Computed values

the gas-phase dissociative ionization e⁻ + P(OMe)2 → P(OMe)⁺ + OCH3 + 2 e⁻ was studied in PBE0-D3(BJ)//ωB97X-D3(BJ) (remark: not checked against measurements), where its thermochemical threshold E<sub>th</sub>(0 K) equals 11.46 eV.

Within PBEsol on r2SCAN+rVV10 geometries, gallium- and chlorine-doped TiO<sub>2</sub> anatase (2 Ga in place of titanium and 2 Cl in place of oxygen in 8 formula units) (most stable arrangement identified, P21 cell fully relaxed at 0 GPa, ideal anatase axis convention with a ≤ b) (remark: this method missed its lab check; the anatase cell is probably only metastable) is found to have a clamped-ion permittivity ε<sub>∞</sub>,a of 5.67, an electronic dielectric constant ε<sub>∞</sub> along b of 5.67 and an ε<sub>∞</sub> (E ∥ c) of 5.11.

Within PBEsol, rock-salt MgO with 2 Ba for Mg in 16 formula units (one quasi-random cell, stress-free, space group Fmm2, pseudocubic axes a ≤ b ≤ c) (remark: the same calculation in PBEsol on the r2SCAN+rVV10 structure missed its lab check; the rock-salt cell is partly reconstructed) is found to have a clamped-ion permittivity ε<sub>∞</sub>,a of 3.55, an electronic dielectric constant ε<sub>∞</sub> along b of 3.62 and an ε<sub>∞</sub> (E ∥ c) of 3.62.

an extra Ir atom in fluorosilicate glass (SiOF) with 7% F (charge 0, mean over cells) was studied in r2SCAN (remark: not checked against measurements; the glass is a bond-switching model), where its barrier to diffuse 10 Å from its lowest-energy site equals 2.11 eV.

Within DD-PBE0, oxygen vacancy in amorphous In–Zn–O (In:Zn = 1:3) (153-atom supercell, sample 4, E<sub>F</sub> at the CBM, referenced to ½O<sub>2</sub>) (remark: a learned potential made the glass; not checked against measurements) is found to have a formation energy at the most stable site in charge state +2 of 2.78 eV and a formation energy at the most stable site in charge state 0 of 2.58 eV.

Within HSE06, vanadium (V, which isn't a vacancy) on W's site in 2H-WS2 (P63/mmc) (with the pure elements as reservoirs) (remark: a hybrid suits this metal reservoir poorly; not checked against measurements) is found to have a defect formation enthalpy with the Fermi energy at midgap of -0.89 eV, a preferred defect charge q with the electron chemical potential at mid-gap of -1 e, a formation energy at the VBM for charge state 0 of -0.27 eV and a formation energy at the VBM for charge state -1 of -0.10 eV.

A Zn atom (bonded to 5 O; to 4 O without the defect; 3.49 Å from the defect) at interstitial H (charge -1; as a hydroxyl; nearest metals Zn at 2.5 Å, Ga at 2.8 Å, In at 2.9 Å, Zn at 3.0 Å and Ga at 3.1 Å) in a-InGaZnO<sub>4</sub> (cooling rate 270 K/ps) was studied in LAK on r2SCAN geometries (remark: such values missed their lab check; a learned potential made the glass; metals trap two of the electrons, and in HSE06 such forms are almost never as stable as charge +1; includes a lasting rearrangement of the glass), where its ⁶⁷Zn quadrupolar coupling constant C_Q equals -19.4 MHz.

Within rev-vdW-DF2, the reaction Al(N(CH3)2)2* + TiBr4* → Al(N(CH3)2)2Br* + TiBr3* on Al-terminated Al3Ti(110) (remark: this method puts whole depositions too far uphill; the program warned about an electronic state) is found to have a reaction energy with each species adsorbed separately of -0.06 eV.

TiN (titanium nitride) (Fm-3m, #225) (stretched along [111], otherwise unconstrained) was studied in r2SCAN (remark: past the first instability in r2SCAN), where its effective elastic modulus of the slowest sound wave at tensile strain ε = 17.5% equals 29.6 GPa, its effective elastic modulus of the slowest sound wave at tensile strain ε = 20% equals 0.5 GPa, its effective elastic modulus of the slowest sound wave at tensile strain ε = 22.5% equals -29.2 GPa, its effective elastic modulus of the slowest sound wave at tensile strain ε = 25% equals -57.1 GPa and its effective elastic modulus of the slowest sound wave at tensile strain ε = 37.5% equals -147.5 GPa.

The reaction O-HfBr3* + H2O → O-HfBr2(OH)* + HBr (co-reactant's ligand exchange; following O-H* + HfBr4 → O-HfBr3* + HBr; the grafted Hf is bonded to one O and one OH of the surface) on α-cristobalite SiO<sub>2</sub>(101) surface with a single-silanol density of 4.9 nm⁻² (1.63 nm² supercell) was studied in transition-state theory on RPBE//r2SCAN+rVV10 (remark: r2SCAN+rVV10 missed its lab check on barriers; the products lie above the transition state), where its log10 of the rate constant in s⁻¹ from the adsorbed state at 400 °C equals 8.8.

Within r2SCAN+rVV10, intralayer Mo interstitial in free-standing monolayer 2H-MoSe<sub>2</sub> (remark: the same atoms are lower as another defect; such values missed their lab check) is found to have a (−1/−2) thermodynamic transition level above the valence band edge of 2.17 eV, a (−1/−2) thermodynamic transition level below the conduction band edge of -0.60 eV and a Fermi-level position of the -1/-2 charge-state transition, with the vacuum level as zero of -3.41 eV.

wurtzite-type Al<sub>0.67</sub>Sc<sub>0.33</sub>N with yttrium substituted on 16.7% of the cation sites ((0001) layer biaxially strained by +1%, one Al<sub>24</sub>Sc<sub>16</sub>Y<sub>8</sub>N<sub>48</sub> quasirandom cell, no configurational averaging) was studied in r2SCAN+rVV10, where its mean Z* of Al normal to the c axis equals 2.70 e, its mean Z*<sub>zz</sub> of Al (z ∥ c) equals 2.75 e, its mean Z* of Sc normal to the c axis equals 3.02 e, its mean Z*<sub>zz</sub> of Sc (z ∥ c) equals 3.35 e, its mean Z* of Y normal to the c axis equals 3.20 e and its mean Z*<sub>zz</sub> of Y (z ∥ c) equals 3.46 e.

Within PBE0-D3(BJ)/SMD//B3LYP-D4, the wet-etch step in which aqueous OH⁻ cleaves the Ge-H bond of the Ge cluster model GeH(GeH<sub>3</sub>)(OH)-H (extra explicit waters: 3, etchant: 1 M, mechanism: associative) (remark: this method missed its lab check; ωB97M-V's barriers for Ge and SiGe are far above those from measured etch rates) is found to have an overall free-energy barrier ΔG‡ (25 °C, largest climb from the reactants or any earlier minimum) of 109.7 kJ/mol and a log10 of the pseudo-first-order Eyring rate constant per bond in s⁻¹ at 25 °C and 1 mol/L etchant of -6.4.

Within HSE06, O on F's site in CaF2 (Fm-3m) (in its lowest form at each charge) (remark: not checked against measurements) is found to have a (0/−1) thermodynamic transition level above the valence band edge of 4.19 eV, a pressure dependence of the (0/-1) level above E<sub>V</sub>, d(E<sub>T</sub> − E<sub>V</sub>)/dP of 23 meV/GPa and a pressure dependence of the (0/-1) level depth below E<sub>C</sub>, d(E<sub>C</sub> − E<sub>T</sub>)/dP of 53 meV/GPa.

an isolated pair of neutral Ar and Sb atoms (lowest electronic state found, relative to the separate atoms) was studied in scalar-relativistic MP2 (remark: not checked against measurements), where its potential energy of interaction with the atoms 0.4 Å apart equals 3030.8 eV, its potential energy of interaction with the atoms 0.45 Å apart equals 2206.6 eV, its potential energy of interaction with the atoms 0.5 Å apart equals 1655.2 eV, its potential energy of interaction with the atoms 0.6 Å apart equals 981.0 eV, its potential energy of interaction with the atoms 0.7 Å apart equals 583.9 eV and its potential energy of interaction with the atoms 0.8 Å apart equals 363.3 eV.

An O atom (bonded to 4 Zn; to 3 Zn without the defect; 3.00 Å from the defect) at interstitial H (charge -1; as H on metal; nearest metals Ga at 1.5 Å, In at 2.3 Å, Zn at 2.5 Å, Zn at 2.5 Å and Zn at 3.1 Å) in non-crystalline In–Ga–Zn oxide with [In]:[Ga]:[Zn] = 1:1:4 was studied in r2SCAN (remark: such values missed their lab check; a learned potential made the glass; usually not the lowest form at this charge; includes a lasting rearrangement of the glass), where its nuclear quadrupole coupling constant C_Q of ¹⁷O equals 1.85 MHz and its electric field gradient asymmetry parameter equals 0.71.

The Li<sub>Ga</sub>–F<sub>O</sub> complex in beta-Ga<sub>2</sub>O<sub>3</sub> (C2/m, #12) (lowest-energy configuration for each charge state) was studied in DD-r2SCAN (remark: not checked against measurements), where its (0/−1) thermodynamic transition level above the valence band edge equals 2.13 eV, its pressure dependence of the (0/-1) level above E<sub>V</sub>, d(E<sub>T</sub> − E<sub>V</sub>)/dP equals -6 meV/GPa and its pressure dependence of the (0/-1) level depth below E<sub>C</sub>, d(E<sub>C</sub> − E<sub>T</sub>)/dP equals 51 meV/GPa.

Within LAK + Landauer transport, Ti-decorated Σ5 (210)[001] symmetric tilt GB in face-centred cubic Rh (occupying Rh lattice sites, 6.19 solutes per nm²) (remark: the same calculation in r2SCAN missed its lab check on pure metals' clean boundaries; may not be converged) is found to have a Δγ<sub>GB</sub> (specific resistance change from the clean GB) of 0.534 fΩ m², a resistance-area product of 0.835 fΩ m², a mean electron reflectance of 66.5 % and a Landauer conductance divided by cross-sectional area of 0.7957 ×10¹⁵ S/m².

a Si vacancy near the interface of SiO2 on Si(110) (6.7 Å into the Si from interface 1, at a site bonded to 4 Si) was studied in HSE06 (remark: one site in one model; shallow levels aren't counted; a nearby site is lower; a lower state of another sort isn't counted), where its thermodynamically stable charge state with the Fermi level at the Si valence band maximum equals 1 e and its stable charge state with the Fermi level at the conduction band minimum of Si equals -2 e.

Within r2SCAN+rVV10//rev-vdW-DF2, the Al(C2H5)2* + RhCl3* → Al(C2H5)2Cl* + RhCl2* step on the (110) surface of RhAl with mixed Al/Rh termination (remark: this method puts whole depositions too far uphill) is found to have a reaction energy with each species adsorbed separately of -0.88 eV.

Within ωB97M-V//PBE0-D3(BJ), the gas-phase reaction CH3NH2 → CH2NH + H2 (remark: this method missed its lab check on main-group barriers) is found to have a ΔH‡_298 (single step) of 433.7 kJ/mol.

Within r2SCAN+rVV10, MoO2Cl2 adsorbed on a full inhibitor layer of 1,2,4-triazole (bound by triazole + OH* → C2H2N3* + H2O; 2.7 per nm²) on amorphous Al2O3 with 7.2 OH per nm² (1.11 nm² cell) (remark: not checked against measurements; one patch of a glass that a learned potential made; the slab has a lower form) is found to have a molecular adsorption energy (negative if bound) of -1.37 eV.

acac adlayer on mixed Co/Si-terminated CoSi<sub>2</sub>(110) (1.21 nm² cell, acac: acetylacetonate) was studied in r2SCAN+rVV10//rev-vdW-DF2 (remark: not checked against measurements), where its adsorbate formation energy, averaged over all adsorbates at 0.8/nm², with respect to CH<sub>4</sub>(g), H<sub>2</sub>O(g) and H<sub>2</sub>(g) equals 3.98 eV, its adsorbate formation energy, averaged over all adsorbates at 1.6/nm², with respect to CH<sub>4</sub>(g), H<sub>2</sub>O(g) and H<sub>2</sub>(g) equals 3.88 eV, its adsorbate formation energy, averaged over all adsorbates at 2.5/nm², with respect to CH<sub>4</sub>(g), H<sub>2</sub>O(g) and H<sub>2</sub>(g) equals 4.30 eV, its adsorbate formation energy, averaged over all adsorbates at 3.3/nm², with respect to CH<sub>4</sub>(g), H<sub>2</sub>O(g) and H<sub>2</sub>(g) equals 4.68 eV and its adsorbate formation energy, averaged over all adsorbates at 4.9/nm², with respect to CH<sub>4</sub>(g), H<sub>2</sub>O(g) and H<sub>2</sub>(g) equals 5.43 eV.

Within rev-vdW-DF2//r2SCAN+rVV10, the reaction Ga(acac)3* → Ga vacancy + Ga(acac)3(g) at a top Ga atom (originally bonded to 5 F) on amorphous GaF3 (1.39 nm² cell) (remark: not checked against measurements; a state may be metastable; crowded by its periodic images; one site of one small amorphous model) is found to have an etch product desorption energy of 2.30 eV.

wurtzite GaN(0001) sandwiched between short-circuited B-terminated ZrB<sub>2</sub>(0001) electrodes (8-cation-layer film, ZrB<sub>2</sub> (AlB<sub>2</sub> structure) strained to the film lattice, abrupt monodomain model, polarization pointing from the first layer to the last) was studied in r2SCAN+rVV10 (remark: not checked against measurements), where its polar cation–anion off-centring along the film normal in cation layer 1 equals 0.65 angstrom, its polar cation–anion off-centring along the film normal in cation layer 2 equals 0.66 angstrom, its polar cation–anion off-centring along the film normal in cation layer 3 equals 0.65 angstrom, its polar cation–anion off-centring along the film normal in cation layer 4 equals 0.65 angstrom, its polar cation–anion off-centring along the film normal in cation layer 5 equals 0.65 angstrom and its polar cation–anion off-centring along the film normal in cation layer 6 equals 0.65 angstrom.

Within r2SCAN-D4/SMD//B3LYP-D4, Ge-Ge bond cleavage by HF in the germanium cluster model Ge(OH)<sub>3</sub>-GeH<sub>3</sub> in water (extra explicit waters: 3, etchant: 1 M, mechanism: associative) (remark: this method missed its lab check) is found to have a reactant-complex free energy at 25 °C, referenced to the free reactants of 15.4 kJ/mol, a ΔG of the first intermediate (adduct) vs. separated reactants at 25 °C of 37.5 kJ/mol, a second-intermediate free energy referenced to the free reactants (bond broken, entering group bonded to the centre, 25 °C) of 143.1 kJ/mol and a relative Gibbs energy of the post-reaction complex (25 °C, separated reactants as zero) of 19.5 kJ/mol.

A surface Al atom (bonded to 6 Ru and 3 Al, and to 2 C and W of the adsorbate; 0.1 Å below the adsorbate-free surface's top heavy atom) beside intact adsorbed W(CO)6 on clean (110)-oriented RuAl surface (areal coverage of 1.00 per square nanometer) was studied in RPBE ΔSCF on r2SCAN+rVV10 geometries (remark: its lab check passed, but had no case like this; its calibration, in a metal, may not carry over; at best metastable, as a reacted form is lower), where its aluminum 2p3/2 electron binding energy below the Fermi level after calibration against a single experimental peak equals 72.49 eV.

Within r2SCAN+rVV10, (10-10)-oriented β-phase Si<sub>3</sub>N<sub>4</sub>, starting from a bare surface, with 4.5 adsorbed Cl per square nanometer (1.32 nm² supercell) (remark: a rebuilt layer, which a real surface needn't reach; from a provisional projection) is found to have a mean ICOHP for Cl-Si pairs where the added Cl binds to 1 Si of -7.89 eV and an average Cl–Si ICOBI of added Cl atoms coordinated to 1 Si of 0.90.

the gas-phase reaction Sb(SMe)3 → Sb(SMe)2 + SMe was studied in r2SCAN-D4//PBE0-D3(BJ) (remark: not checked against measurements), where its bond dissociation energy at 298 K (as an enthalpy) equals 228.7 kJ/mol.

Within r2SCAN+rVV10, the etch step *RuO2F + *F → RuO2F2(g) (the Ru is an adatom, and takes F from the terrace) on Ru(0001) with 4.0 F per nm² on its terrace (1.01 nm² cell) (remark: not checked against measurements; a higher saddle may lie on the way; a structure isn't fully relaxed; the path was followed in a higher electronic state) is found to have a ΔE‡ of 0.78 eV and an activation energy of the reverse reaction, measured from the adsorbed products of 0.30 eV.

Within optB88-vdW//rev-vdW-DF2, a C5H5 adsorbate layer on the nickel (111) surface (supercell area of 1.32 nm²) (remark: not checked against measurements; at best metastable in rev-vdW-DF2) is found to have an average formation energy per adsorbate at a coverage of 3.8 nm⁻², relative to gas-phase CH<sub>4</sub> and H<sub>2</sub> of 5.04 eV.

the aqueous reaction H2O + In(OH)2(SbH2)(H2O) → In(OH)3(H2O) + SbH3 (undissociated molecules at 1 mol/L in pure water, no explicit solvent) was studied in LC-ωPBE-D3(BJ)/SMD//B3LYP-D4 (remark: checked against only a few measurements), where its ΔG at 25 °C equals 48.9 kJ/mol.